H2Se adsorbed on bare Co(0001) (coverage 1.19 per nm², intact) was studied in RPBE (remark: at best metastable, as a reacted form is lower in r2SCAN+rVV10), where its shortest bond from adsorbate Se to surface Co equals 2.47 Å.